compound  symmetry  system  method  result
NiAgBi4  P4/mmm  -  PBEsol  lowest optical phonon at the zone centre (negative if imaginary) 42.62 cm⁻¹
VIrPd  P63/mmc  on the lattice of VIrCo  r²SCAN  lowest optical phonon at the zone centre (negative if imaginary) 117.3 cm⁻¹
AgInSn  Cm  -  PBEsol  lowest optical phonon at the zone centre (negative if imaginary) 36.94 cm⁻¹
tetragonal Ga2CuAsS2  I-4m2  -  LDA  lowest optical phonon at the zone centre (negative if imaginary) 69.86 cm⁻¹
tetragonal In4PdNi  P4/mmm  -  PET-OMat-S (machine-learned potential)  lowest optical phonon at the zone centre (negative if imaginary) 77.30 cm⁻¹
tetragonal Zn2AuBaSi  I4mm  -  HSE06  lowest optical phonon at the zone centre (negative if imaginary) 85.05 cm⁻¹
hexagonal Al3Nb2Hf2  P6/mmm  -  PET-OMat-S (machine-learned potential)  lowest optical phonon at the zone centre (negative if imaginary) 106.8 cm⁻¹
rhombohedral AlB4N5  R3m  -0.5% isotropic strain within the (0001) plane  r²SCAN  lowest optical phonon at the zone centre (negative if imaginary) 183.3 cm⁻¹; mean lattice thermal conductivity at 300 K 210.0 W/(m K); lattice thermal conductivity across the c axis at 300 K 273.3 W/(m K); mean lattice thermal conductivity at 300 K with a single isotope of each element 257.9 W/(m K)
dehydroxylated pyrophyllite (Al2Si4O11)  -  +2.25% equibiaxial strain in (001), other strain components zero  r2SCAN+D3(BJ)  lowest optical phonon at the zone centre (negative if imaginary) 93.75 cm⁻¹
tetragonal Al3Pt2W2Ti  P4mm  -  MACE-MPA-0 (machine-learned potential)  lowest optical phonon at the zone centre (negative if imaginary) 54.66 cm⁻¹
rhombohedral TlK2AsCl6  R3  -  PBEsol  lowest optical phonon at the zone centre (negative if imaginary) 49.22 cm⁻¹; mean electronic relative permittivity 3.959; long-wavelength refractive index (mean over directions) 1.990
trigonal W3NbCN3  P3m1  -  PBEsol  lowest optical phonon at the zone centre (negative if imaginary) 91.90 cm⁻¹; resistivity from phonons at 300 K (in the basal plane) 38.79 μΩ cm; resistivity from phonons at 300 K (along c) 36.92 μΩ cm; electron-phonon coupling constant λ 0.966; electrons' mean free path at 300 K 3.424 nm
tetragonal GaPt2TiLa  I-4m2  -  HSE06  lowest optical phonon at the zone centre (negative if imaginary) 87.61 cm⁻¹
tetragonal Al2PtNb  P4/mmm  +1.5% strain along the [001] axis, no transverse cell relaxation  HISS  lowest optical phonon at the zone centre (negative if imaginary) 93.66 cm⁻¹
Cu4Sn  I4/m  +1.6% biaxial strain in the (001) plane, other dimensions held  PET-MAD-S 1.6 (machine-learned potential)  lowest optical phonon at the zone centre (negative if imaginary) 91.14 cm⁻¹
orthorhombic Sc2MgO4  Imma  -  r²SCAN  lowest optical phonon at the zone centre (negative if imaginary) 167.4 cm⁻¹; mean lattice thermal conductivity at 300 K 17.95 W/(m K); mean lattice thermal conductivity at 300 K with a single isotope of each element 18.05 W/(m K)